| formula | space group | case | method | remark | result | experiment |
|---|---|---|---|---|---|---|
| WTi3Se5TeS2 | P3m1 | - | rVV10 | - | volume 22.4 Å³ per atom | - |
| SiGe3O8 | P-4m2 | - | HSE06@PBE | - | calculated band gap 5.44 eV | - |
| ordered W$_{0.25}$Mo$_{0.75}$S$_{2}$ | Pmm2 | Br$_{S}$ (site 4 of 4), 1 in 16 | rev-vdW-DF2 | - | substitution energy 1.51 eV | - |
| Ti2CN | R-3m | (11-20) surface, 9.0 Å film | PBEsol | - | work function 3.72 eV | - |
| TiHfN | Pmn2$_{1}$ | - | PBEsol | - | volume 13.6 Å³ per atom | - |
| cesium tin(IV) iodide double perovskite(111) slab | - | 13.9 Å film | PBE | - | surface energy 0.04 J/m² | - |
| ordered Na$_{0.5}$Li$_{0.5}$AlO$_{2}$ | C222$_{1}$ | - | PBE | - | hole mass (harmonic mean over directions) 2.758 m_e; energy of mixing from LiAlO2 and NaAlO2 in the P41212 structure 21.04 meV/atom | - |
| ordered Hf$_{0.5}$Zr$_{0.5}$C | R$\bar{3}$m | F$_{C}$, 1 in 14 | PBEsol | - | density of states within about 0.4 eV of the Fermi level 0.198 states/eV per atom | - |
| fcc cobalt | - | - | PBEsol | - | lattice constant a 3.465 Å; density 9.409 g/cm³; mean distance to the nearest neighbour 2.450 Å; shortest distance between two atoms 2.450 Å | a = 3.552 Å (fcc, 298 K, metastable phase), density = 8.8 g/cm³ (fcc, 298 K) |
| SnSi$_{2}$Ge$_{3}$ | Cm | - | PBEsol | - | formation energy 0.06 eV per atom | - |
| Si$_{4}$CGe$_{3}$(010) slab | Cm | 5.5 Å film | PBEsol | doubtful: it includes the strain energy of another functional's geometry | surface energy 0.99 J/m² | - |
| ordered W$_{0.5}$Mo$_{0.5}$Se$_{2}$ | P$\bar{3}$m1 | Se$_{Mo}^{0}$, 36-atom cell | PBE+D3(BJ) | - | calculated gap between filled and empty levels 0.000 eV | - |
| ordered Cd$_{0.5}$Hg$_{0.5}$Se$_{0.25}$Te$_{0.75}$ | Cm | - | PET-OMat-S+D3(BJ) (machine-learned potential) | - | shear modulus (Hill average) 11.55 GPa; Young's modulus (Hill average) 31.63 GPa; highest zone-centre vibration of the computed cell 171.9 cm⁻¹; energy of mixing from Cd4SeTe3 and Hg4SeTe3 in the Cm structure 4.131 meV/atom; Poisson's ratio (Hill average) 0.369; longitudinal speed of sound in a polycrystal 2.876 km/s | - |
| WTi5C6 | C2/m | (100) surface, 6.4 Å film | SevenNet-0 (machine-learned potential) | - | surface energy 2.04 J/m² | - |
| In$_{3}$PAsSb | Cm | - | MACE-MPA-0 (machine-learned potential) | - | volume 30.4 Å³ per atom | - |
| Cd2HgSeTe2 | Imm2 | - | PBEsol | - | volume 32.4 Å³ per atom | - |
| ordered Hf$_{0.5}$Ti$_{0.5}$O$_{2}$(100) slab | P$\bar{4}$2$_{1}$m | 9.5 Å film | PBE | - | calculated band gap 3.00 eV | Hf0.5Ti0.5O2 (orthorhombic, Pbcn): optical gap = 3.42 eV (film, annealed, indirect allowed transition, XPS Hf:Ti 0.38:0.62, optical absorption) |
| NiB | Cmcm | Co substituting for Ni, 1 in 12 | PBEsol | - | substitution energy -0.39 eV | - |
| Sn$_{3}$Ba(0001) slab | P6$_{3}$/mmc | 10.8 Å film | MACE-MPA-0 (machine-learned potential) | - | surface energy 0.32 J/m² | - |
| Hf3Ge2 | P4/mbm | (100) surface, 3.6 Å film | MS2 | - | density of states within about 0.2 eV of the Fermi level 1.357 states/eV per atom | - |
| ordered Sc$_{0.6}$Ga$_{0.4}$N | C2/m | - | PBEsol | - | lattice constant a 9.690 Å; lattice constant b 4.438 Å; lattice constant c 6.796 Å | - |
| ordered GaTe$_{0.25}$Se$_{0.75}$ | P3m1 | V$_{Ga}^{0}$ (site 4 of 4), 32-atom cell | r2SCAN+rVV10 | doubtful | net spin moment of the cell 0.433 μB; largest spin moment on one atom 0.065 μB | - |
| WRuSi | P31m | neutral W vacancy, 27-atom cell | r2SCAN | doubtful: the average over energy may be far from the value at the Fermi level itself, and can even change the other way | density of states within about 0.4 eV of the Fermi level 0.741 states/eV per atom | - |
| 1T-HfSe2 | P-3m1 | sheet, 4 layers | PET-OMat-S+D3(BJ) (machine-learned potential) | - | cleavage energy 0.45 J/m² | - |